RbAuS2 (P4/mbm) by G₀W₀@r2SCAN, before the exciton => calculated band gap by G0W0, before the exciton 2.50 eV
orthorhombic Bi2MoO6 by G₀W₀@r2SCAN, before the exciton => calculated band gap by G0W0, before the exciton 3.73 eV
wolframite InNbO4 by G₀W₀@r2SCAN, before the exciton => calculated band gap by G0W0, before the exciton 5.13 eV
YInN2 (Pmma) by G₀W₀@r2SCAN, before the exciton => calculated band gap by G0W0, before the exciton 1.34 eV
MgIn2GeN4 (I-42m) by G₀W₀@r2SCAN, before the exciton => calculated band gap by G0W0, before the exciton 2.11 eV
Hg2ZnS3 (Cmc21) by G₀W₀@r2SCAN, before the exciton => calculated band gap by G0W0, before the exciton 1.27 eV
B4 MgSe by G₀W₀@r2SCAN, before the exciton => calculated band gap by G0W0, before the exciton 4.59 eV
Mg2Cd3Se5 (I-4m2) by G₀W₀@r2SCAN, before the exciton => calculated band gap by G0W0, before the exciton 2.64 eV
Tl3AsO4 (P63) by G₀W₀@r2SCAN, before the exciton => calculated band gap by G0W0, before the exciton 4.22 eV
KNaO (P4/nmm) by G₀W₀@r2SCAN, before the exciton => calculated band gap by G0W0, before the exciton 4.83 eV
ScAsO3 (Pnma) by G₀W₀@r2SCAN, before the exciton => calculated band gap by G0W0, before the exciton 4.16 eV
LiTl3Mo2O8 (P63mc) by G₀W₀@r2SCAN, before the exciton => calculated band gap by G0W0, before the exciton 5.78 eV